First-principles data

formula & symmetry & functional & remark & mixing energy relative to SrCa$_{3}$Pd$_{4}$ and SrCa$_{3}$Ag$_{4}$ in the P4/mmm structure [meV per atom] \\
\hline
SrCa$_{3}$Ag$_{2}$Pd$_{2}$ intermetallic & P$\bar{4}$m2 & HSE06 & doubtful: it includes the strain energy of another functional's geometry & -2.289 \\